Calculated properties

* Y12Co6Pb [Im-3]: r2SCAN mean Bader basin volume (Y) 20.1 Å³, mean Bader basin volume (Co) 26.4 Å³, mean Bader basin volume (Pb) 48.5 Å³
* L12 Pd3Pt: r2SCAN mean Bader basin volume (Pd) 14.4 Å³, mean Bader basin volume (Pt) 16.9 Å³
* CaPd9Bi2 [P4/mmm]: r2SCAN mean Bader basin volume (Ca) 11.4 Å³, mean Bader basin volume (Pd) 17.5 Å³, mean Bader basin volume (Bi) 18.5 Å³
* C13H20Br2N4Ni [P-1]: r2SCAN+rVV10 mean Bader basin volume (N) 10.6 Å³, mean Bader basin volume (H) 6.4 Å³, mean Bader basin volume (Ni) 12.5 Å³, mean Bader basin volume (C) 9.2 Å³, mean Bader basin volume (Br) 39.8 Å³
* CaSc2SiN4 [Cmcm]: r2SCAN mean Bader basin volume (Ca) 12.1 Å³, mean Bader basin volume (Sc) 8.7 Å³, mean Bader basin volume (Si) 3.4 Å³, mean Bader basin volume (N) 15.4 Å³
* Nb2Fe3Pt [P63/mmc]: r2SCAN mean Bader basin volume (Nb) 14.9 Å³, mean Bader basin volume (Fe) 12.4 Å³, mean Bader basin volume (Pt) 19.9 Å³
* Gd3Ni [Pnma]: r2SCAN mean Bader basin volume (Gd) 27.1 Å³, mean Bader basin volume (Ni) 27.9 Å³
* TlSr2OsO6 [P1]: r2SCAN mean Bader basin volume (Tl) 24.4 Å³, mean Bader basin volume (Sr) 16.9 Å³, mean Bader basin volume (Os) 9.6 Å³, mean Bader basin volume (O) 14.2 Å³
* CaLaCuSe3 [Pnma]: r2SCAN+rVV10 mean Bader basin volume (Ca) 14.2 Å³, mean Bader basin volume (La) 21.4 Å³, mean Bader basin volume (Cu) 14.6 Å³, mean Bader basin volume (Se) 30.6 Å³
* V5Ge3 [I4/mcm]: r2SCAN mean Bader basin volume (V) 11.3 Å³, mean Bader basin volume (Ge) 18.2 Å³
* Ca2Al3Si3O13 [P21/m]: r2SCAN mean Bader basin volume (Ca) 11.9 Å³, mean Bader basin volume (Al) 3.2 Å³, mean Bader basin volume (Si) 2.8 Å³, mean Bader basin volume (O) 14.1 Å³
* Ba3Be2O5 [P21/c]: r2SCAN mean Bader basin volume (Ba) 24.7 Å³, mean Bader basin volume (Be) 1.6 Å³, mean Bader basin volume (O) 17.7 Å³
* Hf4NbC5 [R-3m]: r2SCAN mean Bader basin volume (Hf) 11.0 Å³, mean Bader basin volume (Nb) 11.2 Å³, mean Bader basin volume (C) 13.4 Å³
* Ca3LaMn4O12 [Pm]: r2SCAN+U mean Bader basin volume (Ca) 11.2 Å³, mean Bader basin volume (La) 16.3 Å³, mean Bader basin volume (Mn) 6.8 Å³, mean Bader basin volume (O) 11.6 Å³
* Pd7GaTe2 [I4/mmm]: r2SCAN mean Bader basin volume (Pd) 17.3 Å³, mean Bader basin volume (Ga) 12.1 Å³, mean Bader basin volume (Te) 21.9 Å³
* ZnVF6 [P-1]: r2SCAN+U mean Bader basin volume (Zn) 8.4 Å³, mean Bader basin volume (V) 6.5 Å³, mean Bader basin volume (F) 13.9 Å³